DFT results

HSE06-D3(BJ)//r²SCAN+rVV10 run on hydroxylated hexagonal La₂O₃(0001) surface with 10.0 OH/nm², reaction O-TiCl3* + H2O → O-TiCl2(OH)* + HCl (co-reactant's ligand exchange; following O-H* + TiCl4 → O-TiCl3* + HCl; the grafted Ti is bonded to one O and two OH of the surface), 1.20 nm² slab cell (remark: not checked against measurements) finished: binding energy before reaction (negative if bound) = -0.97 eV, overall reaction energy, from separated reactants to separated products = 0.63 eV, ΔE_rxn from the separated reactants to the adsorbed products, prior to desorption = -0.01 eV, energy cost of desorbing the gaseous product from the surface = 0.63 eV
rev-vdW-DF2//r²SCAN+rVV10 run on α-cristobalite SiO₂(101) terminated by 4.9 non-geminal single silanol groups per nm², reaction O-Hf(NEt2)3* + H → O-Hf(NEt2)2* + HNEt2 (ligand's removal by a hydrogen atom; following O-H* + Hf(NEt2)4 → O-Hf(NEt2)3* + HNEt2; the grafted Hf is bonded to one O and one OH of the surface), 1.63 nm² slab cell (remark: not checked against measurements; the surface has already gained unpaired spins) finished: binding energy before reaction (negative if bound) = -0.59 eV
HSE06-D3(BJ)//r²SCAN+rVV10 run on clean InP(110) slab, reaction Sb(CH3)3(g) → Sb(CH3)2* + CH3* (dissociative adsorption; Sb(CH3)2 goes to the P atom and CH3 to the In atom) at two bonded surface atoms (bare In and bare P), periodic cell with a 1.47 nm² cross section (remark: not checked against measurements) finished: initial-state adsorption energy ΔE_ads (negative if energetically favourable) = -1.36 eV, E(product) − E(separated reactants) = -1.54 eV
RPBE//r²SCAN+rVV10 run on hydroxylated rutile SnO₂(110) with 4.7 terminal and 4.7 bridging OH groups per nm², reaction O-H* + WF6 → O-WF5* + HF (first ligand exchange), 1.29 nm² slab cell (remark: not checked against measurements; other bonds change too; sensitive to the slab's thickness) finished: binding energy before reaction (negative if bound) = 0.90 eV
RPBE//r²SCAN+rVV10 run on H-passivated Ge(001)-(2×1), reaction Cl(g) + H* → HCl(g) (abstraction by a radical) at a surface Ge atom, 2.56 nm² slab cell (remark: not checked against measurements; an electron probably moves on adsorption; other bonds change too; the surface has already gained unpaired spins) finished: binding energy before reaction (negative if bound) = -1.41 eV
rev-vdW-DF2//r²SCAN+rVV10 run on H-terminated Ge(110) (one H per surface Ge atom), etch step (*Ge)(*GeH)2GeH + N2O(g) → (*GeH)2GeH-O-*Ge + N2(g) (N2O inserting O into the Ge-Ge back bond), periodic slab with a lateral area of 1.36 nm² (remark: not checked against measurements) finished: binding energy of the reactant to the surface (negative if bound) = -0.14 eV, energy of the separated products relative to the separated reactants = -2.20 eV, ΔE (separated reactants → adsorbed products) = -2.28 eV, energy required to desorb the volatile reaction product = 0.08 eV
RPBE//r²SCAN+rVV10 run on Si₀.₅Ge₀.₅(100)-(2×1) surface, each dimer atom capped by one Cl, etch step (*Ge)2(*GeCl)SiCl + Cl(g) → (*Ge)2SiCl2 + *GeCl• (Cl• breaking the Si-Ge dimer bond, from the Si side), initial bond lengths at one Si site: Si–Cl 2.04 Å, Si–Ge 2.38, 2.39, 2.46 Å, cell area 1.22 nm² (remark: not checked against measurements; one random arrangement of the alloy; without the halogen atom's spin-orbit coupling) finished: initial-state adsorption energy E_ads (negative values indicate binding) = -0.10 eV, energy of the product relative to the separated reactants = -1.08 eV
r²SCAN+rVV10 run on bare Si(111)-(2×2) with adatoms and rest atoms, etch step CF4(g) → CF3 (on 1 Si) + F (on 1 Si), with the surface's Si-Si parted (CF4 breaking its C-F bond), lateral cell area of 1.54 nm² (remark: not checked against measurements) finished: initial-state adsorption energy E_ads (negative values indicate binding) = -0.22 eV, energy of the product relative to the separated reactants = -2.15 eV, overall reaction energy of the same dissociative step from non-interacting reactants to the most stable final state found (which may not be bonded as written) = -3.06 eV
r²SCAN+rVV10 run on TiN(111), with a full layer of NH in the places of the next N, etch step *NH + HF(g) → F (on 1 Ti) + *NH-H (HF splitting its H-F bond), 0.93 nm² cell (remark: not checked against measurements) finished: initial-state adsorption energy E_ads (negative values indicate binding) = -0.50 eV
r²SCAN+rVV10 run on otherwise uncovered AlN(101̄0), reaction NH3(g) + Cl* → NH2* + HCl(g) (exchange with a surface group; the molecule's H atom bonds to the surface group's Cl atom, and the rest of the molecule stays on the surface) at a surface Al atom, next to one H-capped N atom, supercell area 1.23 nm² (remark: not checked against measurements) finished: initial-state adsorption energy ΔE_ads (negative if energetically favourable) = -2.20 eV, energy of the separated products relative to the separated reactants = 1.41 eV, energy of the adsorbed products relative to the separated reactants, prior to desorption = 0.58 eV, ΔE for desorption of the volatile product = 0.83 eV
ωB97M-V//r²SCAN+rVV10 run on hydroxylated wurtzite ZnO (101̄0) with terminal OH, bridging OH and H₂O densities of 3.0, 3.0 and 3.0 nm⁻² respectively, reaction O-H* + SiH2Cl2 → O-SiH2Cl* + HCl (first ligand exchange), 1.34 nm² slab cell (remark: not checked against measurements) finished: binding energy before reaction (negative if bound) = -1.09 eV, overall reaction energy, from separated reactants to separated products = -0.45 eV, ΔE_rxn from the separated reactants to the separated products, at the most favourable site found = -0.52 eV, ΔE_rxn from the separated reactants to the adsorbed products, prior to desorption = -0.71 eV, energy cost of desorbing the gaseous product from the surface = 0.26 eV
rev-vdW-DF2//r²SCAN+rVV10 run on adsorbate-free GaSb(110), reaction GeH4(g) → GeH3* + H* (dissociative adsorption; GeH3 goes to the Ga atom and H to the Sb atom) at two bonded surface atoms (bare Ga and bare Sb), 1.58 nm² slab cell (remark: not checked against measurements) finished: binding energy before reaction (negative if bound) = -0.28 eV, E(product) − E(separated reactants) = 0.04 eV, E(product, best site found) − E(separated reactants) = -0.48 eV